Calculated properties

ionizing collision of an electron with a free SiH$_{2}$Cl molecule producing SiHCl + H⁺ + 2e by ωB97M-V//ωB97X-D3(BJ) (remark: not checked against measurements) -> thermochemical threshold at 0 K 15.82 eV
gas-phase dissociative ionization e⁻ + InMeCl → InMe⁺ + Cl + 2 e⁻ by r²SCAN-D4//ωB97X-D3(BJ) (remark: not checked against measurements) -> thermochemical threshold at 0 K 10.24 eV
gas-phase dissociative electron attachment e⁻ + AlMe2(vinyl) → AlMe(vinyl)⁻ + CH3 by CCSD(T)//ωB97X-D3(BJ) (remark: not checked against measurements) -> thermochemical threshold at 0 K 2.47 eV
gas-phase dissociative ionization e⁻ + WOCl4(NHMe2) → WOCl4⁺ + HNMe2 + 2 e⁻ by PBE0-D3(BJ)//ωB97X-D3(BJ) (remark: not checked against measurements) -> thermochemical threshold at 0 K 11.26 eV
the gas-phase dissociative electron attachment e⁻ + SeCl(OMe) → Se(OMe)⁻ + Cl by CCSD(T)//ωB97X-D3(BJ) (remark: not checked against measurements) -> thermochemical threshold at 0 K 0.77 eV
gas-phase dissociative ionization e⁻ + BCl3(PMe3) → BCl3 + PMe3⁺ + 2 e⁻ by r²SCAN-D4//ωB97X-D3(BJ) (remark: not checked against measurements) -> thermochemical threshold at 0 K 8.82 eV
neutral loss of NH$_{2}$ on electron ionization of gaseous NiCl(NH$_{2}$) (products: NiCl⁺ + NH$_{2}$ + 2 e⁻) by B2GP-PLYP-D3(BJ)//ωB97X-D3(BJ) (remark: not checked against measurements) -> thermochemical threshold at 0 K 12.31 eV
the gas-phase dissociative ionization e⁻ + RuOI → RuO + I⁺ + 2 e⁻ by r²SCAN-D4//ωB97X-D3(BJ) (remark: not checked against measurements; includes a large, rough spin-orbit shift; a ground state's spin is unsure) -> thermochemical threshold at 0 K 13.00 eV
gas-phase dissociative electron attachment e⁻ + n-Si4H10 → SiH3SiH2SiH2 + SiH3⁻, parent molecule: tetrasilane by ωB97M-V//ωB97X-D3(BJ) (remark: not checked against measurements) -> thermochemical threshold at 0 K 1.76 eV
the gas-phase dissociative ionization e⁻ + H3PO3 → PO(OH)2 + H⁺ + 2 e⁻, parent molecule: phosphonic acid by CCSD(T)//ωB97X-D3(BJ) (remark: not checked against measurements) -> thermochemical threshold at 0 K 17.58 eV
dissociative electron capture by gaseous WHF$_{3}$ to give WHF$_{2}$ + F⁻ by B2GP-PLYP-D3(BJ)//ωB97X-D3(BJ) (remark: not checked against measurements; a ground state's spin is unsure) -> thermochemical threshold at 0 K 2.23 eV
gas-phase ion-pair formation e⁻ + InBr3(PMe3) → InBr2(PMe3)⁺ + Br⁻ + e⁻ by B2GP-PLYP-D3(BJ)//ωB97X-D3(BJ) (remark: not checked against measurements) -> thermochemical threshold at 0 K 6.49 eV